Calculated properties

Compound, Case, Theory, Remark, Harmonic wavenumber [cm-1]
"hydroxylated α-cristobalite SiO2(101) (single silanols, 4.9 OH/nm²)", "band of the bend of OH bonded to Si (the 2nd highest in wavenumber of 3 such; one mode per cell) at the reacting site after the step O-H* + Mo(NtBu)2(NMe2)2 → O-Mo(NtBu)2(NMe2)* + HNMe2, slab model with a cell area of 1.6 nm²", DFT (PBEsol), such values missed their lab check in r2SCAN+rVV10; the product may have lower forms, 1032